Simulation summary

r2SCAN+rVV10 predicts that the trigonal Zn₂SeS(112̄0) surface (P3m1) (9.7 Å thick) has an E_vac − E_VBM of 6.14 eV. vdW-DF-C09 predicts that MnP-type NiSi (Pnma) has a density of states N(E) averaged over approximately EF ± 0.4 eV of 0.284 states/eV per atom. DFT (PBE) gives a neutral nitrogen vacancy defect (VN) in hexagonal Be₂YN₂Br (P6̄m2) (cell size N_atoms = 24) (remark: doubtful) a density of states N(E) averaged over approximately EF ± 0.4 eV of 0.283 states/eV per atom. MACE-MPA-0 (machine-learned potential) gives KRbSn2O3 (R-3m) a C44 of 9.78 GPa, a maximum phonon frequency at Γ (simulation cell) of 590.4 cm-1, a Poisson's ratio from the Hill-averaged bulk and shear moduli of 0.195, a polycrystalline longitudinal elastic wave velocity vl of 3.269 km s⁻¹, a S-wave velocity of the polycrystalline material of 2.012 km s⁻¹ and a θD from elastic constants of 227.5 K. PBEsol+D3 gives a neutral P vacancy in In2AlPAs2 (Cm) (30-atom cell, from the pure elements) (remark: doubtful: it includes the strain energy of another functional's geometry) a ΔEf of 3.11 eV. DFT (PBE) predicts that gallium replacing silicon (GaSi) (site 2 of 4) in orthorhombic Hf₄Ti₄Si₅ (Cmmm) (on 1 of 10 sublattice sites) has a cell length a of 8.131 Å, a b of 8.777 Å, a cell length c of 6.749 Å, an average distance from the dopant site to its 8 nearest neighbors of 2.713 Å and a relative change in volume per atom of 0.457 %. PW91 predicts that the rhombohedral Fe₂Ni₂AsP(112̄0) surface (R3̄m) (7.4 Å thick) (remark: doubtful: it includes the strain energy of another functional's geometry) has an E_surf of 1.17 J/m^2. PBE+D3(BJ) predicts that a neutral native arsenic interstitial (Asᵢ) in monoclinic Ga₄AlAs₅ (Cm) (relative to the pure elements, supercell of 30 atoms) (remark: doubtful: it includes the strain energy of another functional's geometry) has a ΔEf of 2.77 eV. PET-OMat-S (machine-learned potential) predicts that WRuN (P4/nmm) has a lowest zone-centre optic mode frequency (negative when imaginary) of 88.31 cm-1. DFT (PBE) predicts that N substituting for O (site 2 of 3) in thortveitite-type In2Ge2O7 (C2/m) (14.3% N) (remark: doubtful) has a maximum atom-resolved spin moment of 0.294 μ_B. DFT (PBEsol) gives a neutral silicon vacancy defect (VSi) in tetragonal LaRu₂Si₂ (I4/mmm) (cell size N_atoms = 25) a density of states N(E) averaged over approximately EF ± 0.4 eV of 0.632 states/eV per atom. DFT-LDA gives a nanosheet of monoclinic Mo₂Te₃S (Cm) (1-layer slab) (remark: doubtful) an E_vac − E_VBM of 5.45 eV. DFT (PBE) gives the tetragonal LiBeP(100) surface (P4/nmm) (7.2 Å thick) an E_vac − E_VBM of 4.33 eV. r2SCAN meta-GGA predicts that nitrogen replacing oxygen (NO) (next to 2 Ru and 1 W) in tetragonal WRuO₄ (P4̄2₁m) (on 1 of 16 sublattice sites) has a substitution energy E_sub of 2.11 eV. WC gives the tetragonal Mg₃Zn₂O₅(110) surface (I4/mmm) (6.4 Å thick) an electron affinity of 2.59 eV. DFT (PBEsol) gives the cubic NbSeBr(001) surface (F4̄3m) (10.3 Å thick) a calculated VBM–CBM gap of 0.19 eV. DFT (PBEsol) predicts that the trigonal Zn₃S₂Se(112̄0) surface (P3m1) (5.8 Å thick) has an average nearest-neighbor distance ⟨dNN⟩ of 2.290 Å, a slab thickness between the outermost nuclei of 4.355 Å and a smallest interatomic separation of 2.248 Å. PET-OMat-S (machine-learned potential) predicts that the tetragonal CaFe₂PAs(100) surface (I4mm) (3.9 Å thick) has an E_surf of 1.25 J/m^2. DFT (PBEsol) predicts that monoclinic Na₅InSe₂S₂ (P2₁) has a V/N of 24.5 Å^3/atom. DFT (PBE) predicts that the cubic AgCuNiSn(110) surface (F4̄3m) (8.9 Å thick) has a density of states N(E) averaged over approximately EF ± 0.2 eV of 0.463 states/eV per atom. vdW-DF gives the tetragonal WB(110) surface (4.4 Å thick) a density of states N(E) averaged over approximately EF ± 0.4 eV of 0.438 states/eV per atom. DFT (PBEsol) predicts that a neutral O interstitial in Ti (P6/mmm) (36-atom cell) has a density of states N(E) averaged over approximately EF ± 0.4 eV of 1.058 states/eV per atom. DFT (PBEsol) predicts that triclinic PdPt₇GeSi₇ (P1) has a V/N of 15.0 Å^3/atom. PET-OMAD-S (machine-learned potential) gives defect chalcopyrite CdGa2Se4 (I-4) a C44 of 28.68 GPa. DFT (PBE) gives the half-Heusler LiZnP(110) surface (6.1 Å thick) an E_vac − E_VBM of 4.28 eV. In the lab, CoAl (Pm-3m) shows a = 2.854 Å (β) and a density of 6.04 g/cm³. DFT (PBEsol) predicts that B2 CoAl has a cell length a of 2.823 Å, a crystal density of 6.343 g/cm3, an average nearest-neighbor distance ⟨dNN⟩ of 2.445 Å and a smallest interatomic separation of 2.445 Å. DFT (PBE) gives a neutral N interstitial in ZrSi5N8 (I-4) (28-atom cell) a total magnetization of the cell of 1 μ_B and a maximum atom-resolved spin moment of 0.189 μ_B. WC gives the (10-10) surface of wurtzite ZnS (P63mc) (6.7 Å film) (remark: doubtful: it includes the strain energy of another functional's geometry) an E_surf of 0.54 J/m^2. DFT (PBEsol) predicts that a neutral Si vacancy (site 2 of 2) in Ge3Si (P3m1) (32-atom cell, Si-rich) has a ΔEf of 2.13 eV. DFT (PBE) predicts that the trigonal MnFeNi(112̄0) surface (P3m1) (6.1 Å thick) (remark: doubtful) has a work function φ of 4.44 eV. DFT (PBEsol) gives BaPCl (Cc) a bulk modulus of 34 GPa. DFT (PBE) predicts that a neutral sodium vacancy defect (VNa) (10-fold site) in tetragonal Ag₃Na₅O₄ (I4/mmm) (cell size N_atoms = 24) has an average outward movement of the atoms coordinating the defect site of 0.050 Å and a largest displacement of a host atom of 0.111 Å.